Computed values

When STe$_2$Zn$_3$ in Cc, no. 9 is calculated with r2SCAN, the calculated density is 5.300 g cm⁻³, the mean nearest-neighbour distance is 2.446 Å, the cell length a is 7.187 Å, the length of lattice vector b is 12.45 Å, the lattice parameter c is 7.173 Å and the β angle of the conventional unit cell is 109.3 deg.